DFT results

We ran CHGNet 0.3.0 (machine-learned potential) on Cu2InGaW4O16 in No. 5 and found that its transverse speed of sound in a polycrystal is 2.104 km/s and its elastic Debye temperature is 309.2 K.
We ran PBEsol+U on WTiO4(100) in No. 119 (d_slab = 3.9 Å) and found that its work function is 4.02 eV.